{"compound": "Si(100)-(2×1), with one F on each dimer atom", "system": "etch step (*Si)2(*SiF)SiF + HF(g) → (*Si)(*SiF)SiF2 + *SiH (HF breaking the Si-Si back bond; biaxially strained by +2%), 1.23 nm² cell", "method": "transition-state theory on rev-vdW-DF2//r²SCAN+rVV10", "remark": "r2SCAN+rVV10 missed its lab check on barriers", "log base 10 of the number of barrier crossings per second per open site from the gas at 25 °C and 1 Torr": -14.7, "log base 10 of the number of barrier crossings per second per open site from the gas at 250 °C and 1 Torr": -7.1, "log base 10 of the number of barrier crossings per second per open site from the gas at 600 °C and 1 Torr": -3.0, "log10 of the forward rate constant (s⁻¹) at 25 °C, starting from the adsorbed reactant": -10.9, "log10 of the forward rate constant (s⁻¹) at 250 °C, starting from the adsorbed reactant": -1.0, "log10 of the forward rate constant (s⁻¹) at 600 °C, starting from the adsorbed reactant": 4.2}
{"compound": "hydroxylated (0001) surface of α-quartz SiO2 with 9.7 geminal Si-OH groups per nm²", "system": "etch step (*O)2SiF2 + CH2F2(g) → (*O)SiF3 + *OCH2F (CH2F2 breaking the Si-O back bond), lateral cell size: 1.44 nm²", "method": "transition-state theory on HSE06-D3(BJ)//r²SCAN+rVV10 with a ωB97M-V cluster correction", "remark": "r2SCAN+rVV10 missed its lab check on barriers; a lower path may exist", "log base 10 of the number of barrier crossings per second per open site from the gas at 25 °C and 1 Torr": -49.1, "log base 10 of the number of barrier crossings per second per open site from the gas at 250 °C and 1 Torr": -27.7, "log base 10 of the number of barrier crossings per second per open site from the gas at 600 °C and 1 Torr": -16.1, "log10 of the forward rate constant (s⁻¹) at 25 °C, starting from the adsorbed reactant": -43.5, "log10 of the forward rate constant (s⁻¹) at 250 °C, starting from the adsorbed reactant": -20.3, "log10 of the forward rate constant (s⁻¹) at 600 °C, starting from the adsorbed reactant": -7.9}